Calculated properties

When alpha-NaFeO2-type SrHfN2 (R-3m) (+2% biaxial strain in the (0001) plane) is calculated with SCAN, the cell volume per atom is 14.6 Å^3/atom.
When HfZrTiSe6 (hafnium zirconium titanium selenide) (Cm, no. 8) is calculated with HSE06+D3(BJ), the cell volume per atom is 22.8 Å^3/atom.
We ran DFT (PBEsol) on beta-Al2TiO5 (Cmcm) (+2% uniaxial strain along [001]) and found that its lowest zone-center optical phonon frequency (negative if imaginary) is 146.9 1/cm, its orientationally averaged electronic relative permittivity εr,∞ is 4.163 and its n∞ (orientational average) is 2.040. Experimentally, unstrained Al2TiO5 (Cmcm) has a refractive index of 2.025 (at 589 nm, least principal value).
When VSnPtSe6 (vanadium tin platinum selenide) (Cm, no. 8) is calculated with r2SCAN+D3(BJ) (remark: without LO-TO splitting), the highest phonon wavenumber at q = 0 (without LO–TO splitting) is 245 1/cm.
When La2W4SiGe3C2 (I4mm, no. 107) (+0.8% [110] uniaxial strain) is calculated with HSE06 hybrid DFT, the calculated electronic band gap is 0.00 eV.
When wolframite-type nickel molybdate ((001) biaxial strain, ε = -3%) is calculated with DFT (PBEsol) (remark: not the ground state), the net magnetic moment μ is 0.33 μB/atom.
When the Sr-Pt-Ga compound SrPtGa (P-6m2, no. 187) is calculated with mBEEF, the formation energy per atom is -0.90 eV atom⁻¹.
We ran PET-OMat-S (machine-learned potential) on the Ti-Rh-Pt-Zn compound Ti2RhPtZn2 (P-6m2, no. 187) and found that its C44 is 17.39 GPa, its ν_VRH is 0.390, its longitudinal wave velocity of the polycrystalline aggregate is 4.528 km/s, its S-wave velocity of the polycrystalline material is 1.923 km/s and its θD^el is 262.9 K.
When anti-CdI2-type dititanium oxide (+4.5% shear, axes [11-20] and [1-100]) is calculated with PBEsol+DMFT, the long-time d-shell moment in the paramagnet (maximum over sites) is 0.083 μB, the largest instantaneous d-shell magnetic moment is 1.575 μB and the mass enhancement m*/m is 1.221.
We ran HSE06 hybrid DFT on molybdenum tetraboride (P63/mmc, no. 194) and found that its formation energy per atom is -0.27 eV atom⁻¹.
We ran DFT (PBEsol) on InAl2P2As (I-4m2, no. 119) (-3.6% [110] uniaxial strain) and found that its E(ε) − E(0) is 6.193 meV per atom and its uniaxial stress (tension positive) is -2.289 GPa.
When the W-Ag compound W4Ag (I4/mmm, no. 139) is calculated with BEEF-vdW, the formation energy per atom is 0.50 eV atom⁻¹.